DFT results

LDA predicts that the (11-20) surface of Ti2SnN in P63/mmc (7.8 Å film) has a work function of 3.82 eV.

r2SCAN predicts that Ni substituting for Ir in a sheet of IrSF (1 in 12) (remark: doubtful) has a work function of 5.34 eV.

r2SCAN predicts that the (001) surface of Hf2Pd2Au in Cmcm (9.7 Å film) has a work function of 4.23 eV.

vdW-DF-cx gives L12 CrPt3(311) surface in Pm-3m, #221 (slab thickness = 4.7 Å) a work function of 5.41 eV.